Computed values

Q: What does GGA-PBEsol give for Ti [P6/mmm] (-1.6% biaxial strain in the (11-20) plane)?
A: The D(E) averaged from about 0.2 eV below to about 0.2 eV above EF is 0.961 states/eV per atom, the E(ε) − E(0) is 6.503 meV atom⁻¹ and the ⟨σ∥⟩ (tension positive) is -3.875 GPa.